Computed values

an isolated pair of neutral Tc and Hf atoms, lowest electronic state found, the interaction energy over the bare nuclei's repulsion
functional: scalar-relativistic r²SCAN
remark: not checked against measurements
V(r)/[Z₁Z₂e²/(4πε₀r)] at a separation of 0.8 Å: 0.0107
V(r)/[Z₁Z₂e²/(4πε₀r)] at a separation of 0.9 Å: 0.00707
V(r)/[Z₁Z₂e²/(4πε₀r)] at a separation of 1 Å: 0.00463

neutral Zn atom interacting with a neutral Ag atom in vacuum, screened-to-unscreened ratio of the internuclear potential, for the lowest state found
functional: scalar-relativistic r²SCAN
remark: not checked against measurements
V(r)/[Z₁Z₂e²/(4πε₀r)] at a separation of 0.7 Å: 0.0220
V(r)/[Z₁Z₂e²/(4πε₀r)] at a separation of 0.8 Å: 0.0153
V(r)/[Z₁Z₂e²/(4πε₀r)] at a separation of 0.9 Å: 0.0108
V(r)/[Z₁Z₂e²/(4πε₀r)] at a separation of 1 Å: 0.00767
V(r)/[Z₁Z₂e²/(4πε₀r)] at a separation of 1.1 Å: 0.00541
V(r)/[Z₁Z₂e²/(4πε₀r)] at a separation of 1.2 Å: 0.00373